Simulation summary

Q: What does DD-RSH-CAM+SOC give for Se substituting for O in AsOF (space group P21) (12.5% Se)?
A: The computed max. energy gap near EF is 5.856 eV and the computed E_LUMO − E_HOMO is 5.856 eV.

Q: What does RPA@r2SCAN give for triclinic AsP3 (space group P-1)?
A: The formation enthalpy is 0.02 eV per atom.